DFT results

Crystal & Space group & Method & Remark & Net magnetic moment [μB/atom] \\
\hline
AgTiNbO₅ & P2₁/c & r²SCAN & - & 0.00 \\
CrP₂N₅ & P2₁/c & HSE06+D3 & - & 0.00 \\
CuSnP & P3m1 & r2SCAN+rVV10 & - & 0.00 \\
Co₃MoN₄ & P-43m & r²SCAN & - & 0.00 \\
Co₃MoTeO₈ & P2₁2₁2 & r2SCAN+U+rVV10 & - & 0.00 \\
BaFeO₂ & P3₁21 & r2SCAN+U & - & 0.00 \\
Sc2Mo3Mn4Al3C6 & P-62m & r²SCAN & - & 0.00 \\
ScHf₃N₅ & Pbam & r²SCAN & - & 0.00 \\
AgMnFeO₄ & P2/c & r2SCANh & - & 0.29 \\
CHPNF₅ & Pnma & HSE06+D3 & - & 0.00 \\
Nb₃MnC & P4/nmm & r²SCAN & the magnetic order is undecided & 0.07 \\
Fe₃ScO₆ & Ia-3 & r2SCAN+U & - & 0.00 \\
Pt₃CTe & I4/mmm & r2SCAN+rVV10 & - & 0.00 \\
BiGaZrO₅ & Pbam & r2SCAN+rVV10 & - & 0.00 \\
NbAsS₅ & P-1 & r2SCAN+rVV10 & - & 0.00 \\
MnCu3 & Pm-3m & r²SCAN & - & 0.00 \\